r²SCAN predicts that Ge on Si's site next to interstitial O in β-Si3N4 (P63/m) (charge 0) (remark: such values missed their lab check) has an initial-state N 1s binding-energy shift from the perfect crystal (one atom 3.9 Å from the defect's centre) of 0.04 eV and an initial-state Si 2p binding-energy shift from the perfect crystal (mean over 2 atoms 4.0 Å from the defect's centre) of 0.01 eV.